First-principles data

Calculations on LaPt<sub>4</sub>Ga<sub>6</sub> (space group P-6m2) with r2SCAN meta-GGA yield a formation energy per atom of -0.8 eV atom⁻¹. Calculations on MoIr<sub>2</sub> (space group Cmcm) with DFT-LDA (remark: doubtful: it includes the strain energy of another functional's geometry) yield a formation energy per atom of -0.4 eV atom⁻¹. With r²SCAN+D3(BJ)-ATM, we obtain for a two-dimensional crystal of HfTaSe<sub>2</sub>Te<sub>2</sub> (space group C2/m) (1 layer) a formation energy per atom of -0.8 eV atom⁻¹. With r2SCAN meta-GGA, we obtain for La<sub>5</sub>NS<sub>4</sub> (space group I4/mmm) a formation energy per atom of -2.2 eV atom⁻¹. Calculations on CoPt2Ni2Si4 (space group P3m1) with vdW-DF2 (remark: doubtful: it includes the strain energy of another functional's geometry) yield a formation energy per atom of 0.0 eV atom⁻¹. Calculations on FeRhNi<sub>2</sub> (space group I4/mmm) with DFT (PBEsol) yield a formation energy per atom of 0.0 eV atom⁻¹. Calculations on Hf5Ru4Ni (space group P4/mmm) with DFT-LDA (remark: doubtful: it includes the strain energy of another functional's geometry) yield a formation energy per atom of -0.7 eV atom⁻¹. With rev-vdW-DF2, we obtain for ZrCuSi<sub>2</sub> (space group P4/nmm) (remark: doubtful: it includes the strain energy of another functional's geometry) a formation energy per atom of -0.5 eV atom⁻¹. With optB88-vdW, we obtain for ScTi<sub>2</sub>PtN (space group I4/mcm) (remark: doubtful: it includes the strain energy of another functional's geometry) a formation energy per atom of -1.5 eV atom⁻¹. With DFT-LDA, we obtain for MgFeIr<sub>2</sub> (space group Fm-3m) (remark: doubtful: it includes the strain energy of another functional's geometry) a formation energy per atom of -0.1 eV atom⁻¹. With DFT (PBEsol), we obtain for RbMnP (space group P4/nmm) a formation energy per atom of -0.4 eV atom⁻¹. Calculations on AuGaSe<sub>2</sub> (space group Pna2<sub>1</sub>) with HSE06 hybrid DFT yield a formation energy per atom of -0.4 eV atom⁻¹. Calculations on MnAu<sub>6</sub>Cd<sub>2</sub> (space group C2/m) with HSE06 hybrid DFT (remark: not the ground state) yield a formation energy per atom of -0.2 eV atom⁻¹. With r2SCAN meta-GGA, we obtain for HfCoNiIn (space group F-43m) (remark: doubtful) a formation energy per atom of -0.4 eV atom⁻¹. Calculations on HfTaPt<sub>2</sub>Si<sub>2</sub> (space group Pmn2<sub>1</sub>) with DFT-LDA yield a formation energy per atom of -1.0 eV atom⁻¹. Calculations on Ca<sub>2</sub>Ni (space group Pnma) with DFT (PBEsol) yield a formation energy per atom of -0.1 eV atom⁻¹. Calculations on PdAl<sub>3</sub> (space group Pnma) with DFT (PBEsol) yield a formation energy per atom of -0.5 eV atom⁻¹. With DFT-LDA, we obtain for Li<sub>12</sub>Ta<sub>3</sub>BiO<sub>16</sub> (space group R3m) (remark: doubtful: it includes the strain energy of another functional's geometry) a formation energy per atom of -2.6 eV atom⁻¹. With optPBE-vdW, we obtain for InGaPAs (space group Pmm2) (remark: doubtful: it includes the strain energy of another functional's geometry) a formation energy per atom of -0.3 eV atom⁻¹. Calculations on InGaSe<sub>2</sub> (space group Imm2) with r²SCAN+D3(BJ) yield a formation energy per atom of -0.7 eV atom⁻¹. With PET-OMAD-S (machine-learned potential), we obtain for BaPdGe2 (space group R-3m) a formation energy per atom of -0.7 eV atom⁻¹. With rev-vdW-DF2, we obtain for Ge<sub>3</sub>SSe<sub>5</sub> (space group P31m) a formation energy per atom of -0.2 eV atom⁻¹. With OFR2, we obtain for Ba<sub>2</sub>CaTaO<sub>6</sub> (space group C2/m) (remark: doubtful: it includes the strain energy of another functional's geometry) a formation energy per atom of -2.9 eV atom⁻¹. With DFT (PBEsol), we obtain for Ba<sub>4</sub>AgIn (space group P4/mmm) a formation energy per atom of -0.2 eV atom⁻¹.